Simulation summary

r2SCAN gives a dilute Sb solute in Fe3Si (space group Fm-3m) (remark: it replaces Si) a dissolution enthalpy under solute-saturated conditions of 1.27 eV and a volume change of 10.4 Å³ per solute atom.

r2SCAN gives a neutral oxygen-site vacancy (V_{O}) in 2H-CuYO₂ (O-rich regime) a defect formation enthalpy ΔH_f of 5.60 eV.

r2SCAN+rVV10 with HSE06 band edges predicts that a magnesium-on-aluminum antisite defect (Mg_{Al}) in Al₂MgS₄ (space group R3̄m) (remark: further charges may be stable) has an E(0/-) - E_VBM of 0.79 eV and an E_CBM - E(0/-) of 2.20 eV.

r2SCAN gives the (103) surface of CdAg₂GeS₄ (space group I4̄2m) (top layer S, then Ge and, on the other side, top layer Ag, then S) a mean specific surface energy of 0.43 J/m^2 and a tensile surface stress averaged over both faces and all in-plane directions of 0.2 N/m.

HSE06 on a learned potential's paths predicts that diffusion of interstitial silicon in β-MoSi₂ (path: the easiest) has a migration barrier of 0.79 eV.

r2SCAN+rVV10 with HSE06 band edges predicts that S vacancy in Cu2Al2Te3S (space group C2) has a no-phonon line energy for hole trapping by the defect in charge state -1 of 1.40 eV, a d_FC (hole capture, initial charge state -1) of 0.16 eV, an average phonon energy for hole capture in charge state -1 of 20 meV, a Huang–Rhys factor (lower bound) for hole capture in the -1 charge state of 7.6, a classical hole capture barrier (q = -1) of 2.50 eV and a peak emission energy E_em for hole capture at charge -1 (if radiative) of 1.25 eV.

DD-RSH-CAM gives a palladium-on-zinc antisite defect (Pd_{Zn}) in PdZnSr₂O₅ (space group Cmc2₁) (remark: further charges may be stable) an E(2+/+) - E_VBM of 0.33 eV, an E_CBM - E(2+/+) of 2.61 eV, an E(+/0) - E_VBM of 2.45 eV and an E_CBM - E(+/0) of 0.49 eV.

HSE06 predicts that Cd₃AgBr₈ (space group C2/m) has a theoretical energy band gap of an isolated layer of 0.78 eV.

r2SCAN with HSE06 band edges predicts that a lanthanum-on-platinum antisite defect (La_{Pt}) in PtLa₂BaO₅ (space group P4/mbm) (remark: further charges may be stable) has an E(+/0) - E_VBM of 2.78 eV and an E_CBM - E(+/0) of 0.89 eV.

r2SCAN gives Sc₈C₃N (space group R3̄m) an E_form of -0.80 eV per atom.

r2SCAN with HSE06 band edges predicts that a substitutional fluorine impurity at the oxygen site (F_{O}) in Sn₃Ba₄O₁₀ (space group I4/mmm) (site multiplicity 4, Wyckoff letter e, coordinates 0 0 0.21) has an E(+/0) - E_VBM of 3.11 eV and an E_CBM - E(+/0) of 0.01 eV.

r2SCAN gives the (001) surface of Co₇Nb₂ (space group Fmmm) (top layer 2 Co, then Nb) a specific surface energy of 2.58 J/m^2.